We ran rev-vdW-DF2 on CCCCC* → CCC* + C2* on Ir(211) (remark: not checked against measurements) and found that its reaction energy at infinite separation of the adsorbed species is -0.67 eV.
We ran RPBE//rev-vdW-DF2 on CH₂CH* → CH₂* + CH* on W(110) (remark: not checked against measurements) and found that its reaction energy at infinite separation of the adsorbed species is -0.64 eV.